Calculated properties

Within hybrid DFT (HSE06), a neutral Sc-on-Y antisite (Sc(Y)) (site 1 of 2) in InSc₂Y₃N₆ (space group P2/m, no. 10) (24-atom cell) is found to have an avg. 1NN radial relaxation around the defect (+ outward, − inward) of -0.060 angstrom and a maximum atomic displacement in the host lattice of 0.085 angstrom. A neutral missing Ag atom (v(Ag)) (site 2 of 2) in CuAg₂PTe₄ (space group I-4, no. 82) (32-atom cell) was studied in DFT (r2SCAN), where its avg. 1NN radial relaxation around the defect (+ outward, − inward) equals -0.169 angstrom and its maximum atomic displacement in the host lattice equals 0.197 angstrom. A neutral Ag-on-Bi antisite (site 2 of 2) in PtAgBi2O6 (space group R3) (30-atom cell) was studied in DFT-PBEsol, where its avg. 1NN radial relaxation around the defect (+ outward, − inward) equals 0.063 angstrom and its maximum atomic displacement in the host lattice equals 0.464 angstrom. Within DFT (r2SCAN), a neutral Zr vacancy (15-fold site) in Zr2PdGe2 (space group C2/m) (30-atom cell) is found to have an avg. 1NN radial relaxation around the defect (+ outward, − inward) of -0.019 angstrom and a maximum atomic displacement in the host lattice of 0.127 angstrom.